Computed values

YCuO3 in Pnma, (100) surface, 9.3 Å film by HSE06 => valence band maximum below the vacuum level 6.79 eV
Sc3TlB in Pm-3m, neutral thallium antisite on the scandium site (TlSc), 35-atom supercell by HSE06 => electronic DOS in a window of about ±0.4 eV centered on the Fermi energy 0.490 states/eV per atom